{"compound": "LuBiO3", "space_group": "R3c", "system": "(11-20) surface, 8.8 Å film", "method": "r2SCAN", "calculated bandgap energy [eV]": 2.68}